{"compound": "monoclinic La6CO5", "space_group": "#12", "method": "r2SCAN", "Fermi-level DOS projected onto La 5d orbitals (per eV per La atom)": 0.50, "Fermi-level DOS projected onto La 4f orbitals (per eV per La atom)": 0.11, "Fermi-level DOS projected onto C 2p orbitals (per eV per C atom)": 0.10, "Fermi-level DOS projected onto O 2p orbitals (per eV per O atom)": 0.038}